{"formula": "Mo(110) slab with a p(2×1) array of O adatoms in threefold-coordinated hollows (½ monolayer)", "case": "Ru atom (in C8H10O2Ru; bonded to 6 C, and to O and 2 Mo of the surface) of reacted tricarbonyl(2,3-dimethylbutadiene)ruthenium (split into C8H10O2Ru (on Mo and O) and CO (on Mo)), coverage = 0.89/nm2", "xc": "PBEsol ΔSCF on r2SCAN+rVV10 geometries", "remark": "its lab check passed, but had no case like this; its calibration, in a metal, may not carry over; other products may be lower; less sure for a transition metal in a compound", "BE(Ru 3d5/2) relative to the Fermi edge with single-line experimental calibration [eV]": 280.55}
{"formula": "bilayer of α-In2Se3-type Ga2S3 (fourfold side up) on α-In2Se3-type Ga2S3 (fourfold side down) in AbBcA BcAaB stacking", "case": "sites labeled bottom to top, uppercase for anions and lowercase for cations", "xc": "r2SCAN+rVV10", "remark": "not checked against measurements", "perpendicular distance between facing atomic planes of neighbouring layers [Å]": 3.119, "ω_shear (rigid layers) [cm⁻¹]": 16.6, "layer-breathing phonon frequency with the layers treated as rigid [cm⁻¹]": 28.2}
{"formula": "aqueous [Ga(C6H5N3)(H2O)5]³⁺", "case": "octahedral, singlet, ligand bound by 1 ring N, protonated at ring N; ligand, in any protonation state: benzotriazole", "xc": "ωB97M-V/SMD//B3LYP-D4 with no outer waters", "IAO-derived charge on the gallium atom [e]": 1.38, "intrinsic atomic orbital charge on the benzotriazole ligand [e]": 0.36, "mean q_IAO per H₂O ligand [e]": 0.25, "most positive H atomic charge (IAO) [e]": 0.458}
{"formula": "amorphous InGaZnO4 of low density (4.75 g/cm³)", "case": "O atom (bonded to 1 In, 1 Ga and 1 Zn; 3.67 Å from the defect) at interstitial H (charge -1; as H on metal; nearest metals Ga at 1.5 Å, Ga at 3.6 Å, Ga at 3.6 Å and Zn at 3.9 Å)", "xc": "DFT-r2SCAN", "remark": "not checked against measurements; a learned potential made the glass; usually not the lowest form at this charge; without the cell's charged background, about 0.2 eV higher per unit of positive charge; with the core hole its sign may differ", "initial-state O 1s core-level binding energy shift relative to the O average in the defect-free film [eV]": -0.32, "initial-state chemical shift of the O 1s XPS binding energy from the same atom's defect-free value [eV]": -0.03}
{"formula": "gas-phase reaction e + NbH → H⁺ + Nb + 2e", "xc": "ωB97M-V//ωB97X-D3(BJ)", "remark": "not checked against measurements", "thermochemical threshold at 0 K [eV]": 16.12}
{"formula": "bare Ge(111), with adatoms and rest atoms (2×2)", "xc": "r2SCAN+rVV10", "remark": "a thin slab's edges, which may be those of its other face", "E_VBM vs. vacuum level [eV]": -4.66, "conduction band edge position with respect to the vacuum level [eV]": -4.33}
{"formula": "ferroelectric LiNbO3", "sg": "R3c", "case": "P on O's site", "xc": "r2SCAN with HSE06 band edges", "remark": "an unsure finite-size correction; the host's gap is unsure; this method missed its lab check", "(+5/+3) level relative to the valence band maximum [eV]": 3.02, "(+5/+3) level's depth below the conduction band minimum [eV]": 2.01}
{"formula": "Nb(110) with 3.3 F per nm² on its terrace", "case": "etch step *NbOF2 + *F → NbOF3(g) (the Nb is an adatom, and takes F from the terrace), 1.23 nm² cell", "xc": "transition-state theory on r2SCAN+rVV10", "remark": "not checked against measurements; its electronic state is in doubt; the products lie above the transition state", "log10 of the barrier-crossing rate constant in s⁻¹ at 25 °C": 1.5, "log10 of the barrier-crossing rate constant in s⁻¹ at 250 °C": 6.3, "log10 of the barrier-crossing rate constant in s⁻¹ at 600 °C": 8.9}
{"formula": "antipolar Pbca HfO2 (010) slab in vacuum (8 cation layers)", "case": "clean slab, indexed to a 10.0 × 5.2 × 5.0 Å bulk cell", "xc": "r2SCAN+rVV10", "remark": "not checked against measurements; rough", "singlet-to-triplet excitation energy [eV]": 4.5}
{"formula": "the aqueous conversion of [In(C3H4N2)(H2O)5]³⁺ (octahedral, singlet, ligand bound by 1 ring N, protonated at ring N) to [In(C3H4N2)(H2O)7]³⁺ (dodecahedral, singlet, ligand bound by 1 ring N, protonated at ring N)", "case": "balanced by liquid water; ligand, in any protonation state: imidazole", "xc": "r2SCAN-D4/SMD//B3LYP-D4 with no outer waters", "remark": "not checked against measurements", "standard Gibbs energy difference (products − reactants) at 25 °C [kJ/mol]": 29.0}
{"formula": "a-In-Zn-O (cation ratio In:Zn = 1:1)", "case": "O atom (bonded to 2 In and 1 Zn; 2.39 Å from the defect) at interstitial H (charge -1; as a hydroxyl; nearest metals Zn at 2.4 Å, Zn at 2.6 Å, Zn at 2.7 Å, Zn at 2.7 Å and Zn at 2.9 Å)", "xc": "HSE06 on r2SCAN geometries", "remark": "such values missed their lab check; a learned potential made the glass; it may ionize in a larger cell; metals trap two of the electrons, and in HSE06 such forms are almost never as stable as charge +1; includes a lasting rearrangement of the glass", "electric quadrupole coupling constant C_Q of the O-17 nucleus [MHz]": 5.55}
{"formula": "Co monomer on Cu(100) with a quarter of the first-layer atoms replaced by Al", "xc": "transition-state theory on RPBE with r2SCAN+rVV10's prefactor", "remark": "not checked against measurements; the added element's arrangement is assumed", "k_hop per path along the easiest direction (T = 25 °C) [s⁻¹]": 36, "k_hop per path along the easiest direction (T = 100 °C) [s⁻¹]": 5900, "k_hop per path along the easiest direction (T = 250 °C) [s⁻¹]": 2e+06, "k_hop per path along the easiest direction (T = 400 °C) [s⁻¹]": 5.1e+07}
{"formula": "bond scission of adsorbed RuO3(OH) that gives RuO4* and H* on ruthenium (0001)", "xc": "harmonic transition-state theory on RPBE//rev-vdW-DF2", "log10 kf(200 °C) in s⁻¹": 4.5, "log10 kf(300 °C) in s⁻¹": 6.0, "log10 kf(400 °C) in s⁻¹": 7.0, "log10 of the reverse rate constant in s⁻¹ at 300 °C, per site at unit coverages": 3.7}
{"formula": "fluorinated α-Al2O3(0001), with 15.3 bridging F per nm²", "case": "etch step *AlF3 + *O + HF(g) + HF(g) → *AlF3-F + *O-H + HF(g) (HF splitting its H-F bond over AlF3 and O, with a second HF as the proton's relay), 1.37 nm² cell", "xc": "HSE06-D3(BJ)//r2SCAN+rVV10", "remark": "not checked against measurements; a lower path may exist; a surface atom is also pulled from its site", "forward activation barrier starting from the adsorbed reactant [eV]": 3.85, "apparent activation barrier relative to the separated reactants [eV]": 3.36, "reverse reaction barrier with the products still adsorbed [eV]": 3.17}
{"formula": "alpha-quartz SiO2", "sg": "P3_221", "case": "C_O–Zr_Si complex, defect charge +2, C1 point symmetry", "xc": "DFT-r2SCAN", "d(C–O) at the defect [Å]": 1.268, "total spin magnetic moment [μ_B]": 0}
{"formula": "4H-SiC", "sg": "P6_3mc", "case": "point defect Li_i, 4H phase, 1 × 10^20 cm^-3 of defects with charge +1, ignoring scattering by free carriers, mean over crystal directions", "xc": "r2SCAN + T-matrix and Boltzmann transport", "remark": "this method missed its lab check on dopants that give free carriers; the defect's scattering is probably a little low", "lattice thermal conductivity κL at room temperature with the defect modeled as a massless force-constant perturbation [W m⁻¹ K⁻¹]": 357}